| compound | symmetry | system | functional | remark | result | experiment |
|---|---|---|---|---|---|---|
| Sr2RuAgN | P4/mmm | - | DFT-r2SCAN | - | formation energy per atom -0.42 eV/atom | - |
| MoNiAl | P-6m2 | - | DFT-HSE06 | doubtful | stiffness matrix element C44 87.73 GPa; isotropic Poisson ratio (VRH) 0.277; longitudinal wave speed cL in a polycrystal 6.125 km s⁻¹; isotropic aggregate VS 3.399 km s⁻¹; θD from elastic constants 472.4 K | - |
| BaAcO2Br | I4mm | - | DFT-PBEsol | - | ε∞ (isotropic average) 4.086; n∞ (orientational average) 2.021; birefringence Δn (ne − no) -0.114 | - |
| TaVAu10 | Imm2 | - | DFT-HSE06 | not the ground state; doubtful | mixing energy relative to TaAu5 and VAu5 in the P-62m structure 12.33 meV/atom | - |
| AuAg5 | P-62m | - | HISS | - | calculated bandgap energy 0.00 eV | - |
| Ti2MoSn | Cmcm | - | PET-OMat-S (machine-learned potential) | - | formation energy per atom -0.33 eV/atom | - |
| KRbI2O6 | Pm | - | mBEEF | - | formation energy per atom -1.18 eV/atom | - |
| Mg2SiO4 | Cmc2_1 | P = 15 GPa | MS1 | - | calculated bandgap energy 6.26 eV | Mg2SiO4 (forsterite, Pnma) at ambient pressure: band gap = 7.8 eV |
| InGa5BAs7 | R3m | - | DFT-PBEsol | - | calculated bandgap energy 0.00 eV | - |
| ZnTiN2 | I-42d | - | PET-OMat-S (machine-learned potential) | - | K0 152 GPa | - |
| ordered TaGe0.25Sn0.75 | P-43m | - | DFT-r2SCAN | without LO-TO splitting | maximum zone-center phonon frequency (no LO-TO splitting) 242 cm⁻¹ | - |
| La2Br4ICl | Amm2 | - | DFT-r2SCAN | - | lowest q = 0 optical phonon frequency ν_opt (minus sign if imaginary) 49.22 cm⁻¹; ε∞ (isotropic average) 3.934; n∞ (orientational average) 1.984 | - |